Calculations on the band of the O-H stretch of OH bonded to Hf (the 3rd highest in wavenumber of 3 such; one mode per cell) at the reacting site before the step Hf-O-H* + SiH3(NiPr2) → Hf-O-SiH3* + HNiPr2 (earlier: HfCl4 binds at O-H and loses Cl as HCl, then H2O replaces the grafted group's Cl with OH, releasing HCl (three times)) on (101)-oriented alpha-cristobalite SiO₂ with 4.9 Q3 Si-OH surface sites per nm² (cell area 1.6 nm²) with rev-vdW-DF2 (remark: such values missed their lab check in r2SCAN+rVV10) yield a vibrational frequency in the harmonic approximation of 3683 1/cm.
Calculations on the band of the umbrella of CH3 bonded to O (mixed with the antisymmetric deformation of CH3 bonded to O; 3 modes per cell) at the reacting site after the step Si-H* + Si(nPr)(OMe)3 → Si-Si(nPr)(OMe)2* + MeOH on dimerized Si(100) slab (2×1 reconstruction, one terminal H per dimer atom) (cell area 1.2 nm²) with DFT-PBEsol (remark: the product may have lower forms) yield an intensity-weighted centroid of the harmonic frequencies of 1395 1/cm.
With RPBE at r²SCAN's lattice, we obtain for Mg on Si's site next to Si on N's site in β-Si3N4 (P63/m) (charge +3, C1 but nearly Cs symmetry, local vibrational mode: the 2nd highest of 2, mostly of atoms other than the defect's Si, in a phonon gap) (remark: its lab check passed, but had no case like this; may depend on the cell's size and k-points; may lie within the host's longitudinal optical band) a vibrational frequency in the harmonic approximation of 761 1/cm.